{"formula": "Ta3N5", "sg": "Cmcm", "case": "Cl on N's site, on the 8f site with 3 Ta neighbours at a mean 2.01 Å", "xc": "HSE06", "shortest Cl–Ta bond length, q = +2 [Å]": 2.45, "off-center distance of the Cl dopant, charge state +2 [Å]": 0.91}